Calculated properties

r2SCAN + Boltzmann transport run on Si-terminated fluorite CoSi2(111) roughened by a half-monolayer strip of its own atoms between two straight steps, cut with its top layer 0.77 Å above the next (Co) layer, steps about 13.0 Å apart, 98 Å² surface cell (remark: this method missed its lab check on pure metals) finished: diffuseness 1 - p of electron scattering (share of drift momentum lost, 0 if specular) = 0.562, added resistivity times thickness per surface of a thick film (averaged over current directions) = 10.61 μΩ cm nm, added resistivity times thickness per surface of a thick film (current along [10-1], parallel to the steps) = 5.51 μΩ cm nm, added resistivity times thickness per surface of a thick film (current along [1-21], across the steps) = 15.68 μΩ cm nm
PBE0-D3(BJ)//ωB97X-D3(BJ) run on the gas-phase ion-pair formation e⁻ + CrOCl → CrCl⁺ + O⁻ + e⁻ (remark: not checked against measurements) finished: thermochemical threshold energy at 0 K = 11.59 eV
r2SCAN-D4//ωB97X-D3(BJ) run on gaseous RuO2F2, name: difluorodioxoruthenium finished: electronic energy of the triplet relative to the singlet = 0.05 eV
HSE06-D3(BJ)//r2SCAN+rVV10 run on AlN(10-10), with one NH2 on each top Al and one H on each top N, reaction N-AlMe(OiPr)* + NH2 → N-Al(OiPr)(CH2)* + NH3 (hydrogen abstraction by a radical; following N-H* + AlMe2(OiPr) → N-AlMe(OiPr)* + CH4; the grafted Al is bonded to one N and one NH2 of the surface), 0.93 nm² cell (remark: not checked against measurements) finished: reaction energy (from the separated reactants to the separated products) = -0.46 eV, reaction energy (from the separated reactants to the adsorbed products, before desorption) = -0.71 eV, desorption energy of the gaseous product = 0.24 eV
GGA-PBEsol run on C54-TiSi₂(001)/C54-TiSi₂(001) interface containing N at an areal density of 11.9 × 10¹⁴ atoms/cm², stack reads bottom to top, no relative rotation of close-packed rows, lattice constants a < b < c (remark: the same calculation in r2SCAN missed its lab check; an idealized interface; the parted faces rebuild) finished: work of separation (at the weakest cut) = 1.92 J/m²
transition-state theory on optB88-vdW//r2SCAN+rVV10 run on clean (0001) facet of Ru, dichlorobis(cyclopentadienyl)hafnium adsorbed on a full inhibitor layer of (dimethylamino)trimethylsilane (bound by SiMe3(NMe2) → SiC5H14N* + ½ H2; 1.9 per nm²), supercell area of 1.57 nm² (remark: not checked against measurements; with estimated vibrations) finished: log10 of the rate constant of molecular desorption in s⁻¹ (150 °C) = 10.6, log10 of the rate constant of molecular desorption in s⁻¹ (250 °C) = 11.9, log10 of the rate constant of molecular desorption in s⁻¹ (350 °C) = 12.8
GGA-PBEsol run on hexagonal OsHfGe (space group P6̄2m), crystal structure from r2SCAN finished: product ρλ of resistivity and mean free path (constant mean free path, along a) = 38.1 ×10⁻¹⁶ Ω m², product ρλ of resistivity and mean free path (constant mean free path, along c) = 7.33 ×10⁻¹⁶ Ω m², product ρλ of resistivity and mean free path (constant mean free path, from the conductivity's mean over directions) = 15.9 ×10⁻¹⁶ Ω m²
LAK on r2SCAN geometries run on InGaZnO₄ quenched into the amorphous state at 270 K ps⁻¹, O atom (bonded to 2 In and 1 Ga; to 2 In, 1 Ga and 1 Zn without the defect; 3.33 Å from the defect) at an O vacancy (charge +2; the missing O was bonded to 2 In, 1 Ga and 1 Zn; nearest metals In at 2.3 Å, Zn at 2.5 Å, In at 3.0 Å, Ga at 3.3 Å and Ga at 3.4 Å) (remark: such values missed their lab check; a learned potential made the glass; includes a lasting rearrangement of the glass) finished: quadrupole coupling C_Q of ¹⁷O = 5.02 MHz